DFT results

* Tm-doped polar orthorhombic HfO2 (Pca2₁) with Tm on 6.25% of cation sites and charge-compensating vacancies on 1.56% of O sites, stress-free boundary conditions, one quasirandom Hf30Tm2O63 simulation cell, whole-cell polarization switching that swaps polar and spacer layers: r2SCAN+rVV10 (remark: not checked against measurements) ΔE between final and initial polarization states, E_final − E_initial, with dopants kept on their original sites 14.6 meV per formula unit, ½ΔP on switching, c-axis component 49.8 μC cm⁻²
* In-Ga-O in the amorphous phase (In:Ga at. ratio 1:5), undefected: DFT (r2SCAN) (remark: such values missed their lab check; a learned potential made the glass) gallium-71 mean absolute C_Q (max of 8 quenched samples) 18.6 MHz, 1σ inter-sample scatter of the mean ⁷¹Ga NQCC magnitude, C_Q, over 8 quenched models 0.9 MHz
* metathesis reaction Co(CH2CHCH2)(CO)3 + Al(C2H5)3 → Co(C2H5)(CO)3 + Al(CH2CHCH2)(C2H5)2 in the gas phase: PBE0-D3(BJ)//ωB97X-D3(BJ) (remark: not checked against measurements; a lower saddle may exist) ΔHTS (298 K, singlet, step 1 of 2, vs. separated reactants) 52.5 kJ mol⁻¹
* 2H-AlN, boron-vacancy pair (B(Al)–Vac(N)), charge 0, spin 1/2, about Cs symmetry, nucleus: Al with 4 N at 1.88 to 1.91 Å, 2.87 Å from the atom with the most spin, mean of 2 alike, the lower in isotropic coupling's size of 2 such: PBEsol on HSE06 geometries (remark: the isotropic part lacks core polarization) isotropic component of the aluminum-27 hyperfine interaction 14.4 MHz, b(²⁷Al) = (A∥ − A_iso)/2 1.84 MHz